DFT results

HISS gives a complex of Ge replacing Al and a vacant O site in α-alumina (space group R-3c) (total spin moment of 0 μB in the +3 charge state and 1 μB in the +2 charge state, with a metastable structure in the +3 charge state) (remark: one charge is never the lowest (negative U); the pair isn't bound at some charges; this method missed its lab check) a transition level above valence band (+3/+2) of 2.98 eV and a transition level below conduction band (+3/+2) of 6.46 eV.